Computed values

r2SCAN with semicore states gives a Ga atom (bonded to 4 O at 1.79 to 1.86 Å) in amorphous InGaZnO_x (In/Ga/Zn molar ratio 3/2/1) (no defects, quench #2) (remark: such values missed their lab check; a learned potential made the glass; the sign means little, as η is near 1) a quadrupole coupling C_Q of ⁷¹Ga of 14.6 MHz.

RPBE//PBE0-D3(BJ) predicts that the gas-phase reaction Al(N(CH3)2)(C2H5)2 → AlH(C2H5)2 + CH3NCH2 (remark: not checked against measurements) has a reaction enthalpy at 298 K of 142.8 kJ/mol.

PBEsol ΔSCF on r2SCAN+rVV10 geometries predicts that a surface Al atom (bonded to 6 Al, and to Br of the adsorbate; 0.3 Å above the adsorbate-free surface's top heavy atom) beside reacted HBr (split into Br (on Al) and H (on Al)) on clean Al(111) (coverage = 0.91/nm2) (remark: its lab check passed, but had no case like this; other products may be lower) has a core-level Al 2p3/2 binding energy (from the Fermi level, calibrated to one measured line) of 72.98 eV and a core-level Al 2p3/2 binding-energy shift (relative to the substrate's own line) of 0.34 eV.

HSE06 on r2SCAN geometries predicts that an O atom (bonded to 4 Ga at 1.92 to 2.24 Å) in Ga2O3 in the amorphous phase (no defects, quench #2) (remark: such values missed their lab check; a learned potential made the glass) has a quadrupole coupling C_Q of ¹⁷O of -2.76 MHz.

RPBE at r2SCAN's lattice predicts that the complex formed by a substitutional In atom and interstitial O in elemental silicon (charge state 0, Cs symmetry) has a mean distance from O to 2 Si neighbours (for the defect's O, 64-site cell, one k-point) of 1.651 Å.

one-shot HSE06 on r2SCAN+rVV10 orbitals and geometries predicts that a free-standing (111) film of 2 cation layers cut from polar orthorhombic (Pca21) ZrO2 (polar axis c, with 4 H2O taken up on each face and 1 × (H⁺ taken off on the positive face and H⁺ added on the negative face) per 46 Å² cell) (remark: not checked against measurements; some molecules are loosely bound and turn easily; sensitive to the arrangement of H; the k-mesh can miss a band edge) has an ionisation energy (polarization's positive face) of 7.00 eV, an ionisation energy (polarization's negative face) of 6.35 eV, an electron affinity (polarization's positive face) of 1.18 eV, an electron affinity (polarization's negative face) of 0.53 eV and a computed band gap (counting any surface states) of 5.82 eV.

ωB97X-D3(BJ) predicts that gaseous ScMe⁺ (doublet, cation of: methylscandium) has a zero-point energy of 0.897 eV, a lowest harmonic wavenumber of 245 cm-1 and a highest harmonic wavenumber of 3107 cm-1.

harmonic transition-state theory on rev-vdW-DF2 gives the reaction Mo((CH3)3CN)2(NH)* → Mo((CH3)3CN)2* + NH* on Mo/N-terminated β-Mo2N(001) (remark: this method missed its lab check on barriers; the program warned about an electronic state) a log10 of the backward rate constant in s⁻¹ (300 °C, per site at unit coverages) of -0.2.

r2SCAN-D4//ωB97X-D3(BJ) gives gas-phase negative ion formation via e⁻ + RuClBr → RuCl⁻ + Br (remark: not checked against measurements) a thermochemical threshold energy at 0 K of 2.18 eV.

r2SCAN on r2SCAN+rVV10 geometries predicts that a C atom (bonded to N and 2 C; one of 2 alike) of intact adsorbed benzotriazole on amorphous HfO2 bearing 6.7 OH groups per square nanometer (coverage = 0.84/nm2) (remark: one small patch, and a learned potential made the glass) has a Bader charge of C (ground state) of 0.51 e, a Bader charge of C (with the core hole, counting its charge) of -0.83 e, an adsorbate's gain of Bader electrons with the core hole (which overstates the charge transfer) of 0.14 and a range of the initial-state C 1s shifts over the like atoms (highest less lowest) of 0.34 eV.

DFT (r2SCAN) predicts that 3C-SiC (F-43m) with N on 3.12% of the C sites (1.5×10²¹ cm⁻³) (periodic array of neutral dopants, at the undoped r2SCAN lattice, no spin-orbit coupling) (remark: the same calculation in HSE06 missed its lab check) has an optical effective mass (undoped host with as many electrons in rigid bands) of 0.372 m_e and a unscreened plasma energy (undoped host with as many electrons in rigid bands) of 2.37 eV.

ωB97M-V//r2SCAN+rVV10 predicts that O3 adsorbed on bare Ge(100), with buckled dimers (p(2×2)) (coverage 0.78 per nm², reacted: split into O (on Ge) and O2 (on Ge), 1 O-O bond opened) (remark: the same calculation in r2SCAN+rVV10 missed its lab check; other products may be lower) has a reactive adsorption energy from the gas (negative if exothermic) of -6.99 eV.